At the HISS level, Hf on Si's site near the interface of monoclinic HfO2(001) on amorphous SiO2 (1.6 Å into the amorphous SiO2 from interface 2, at a site bonded to 4 O) (remark: one site in one model; shallow levels aren't counted; includes a wider rearrangement of the stack; its depth differs with its charge) shows a most stable charge state for E_F at the valence band maximum of monoclinic HfO2 of 1 e and a stable charge state at E_F = E_CBM of monoclinic HfO2 of -1 e.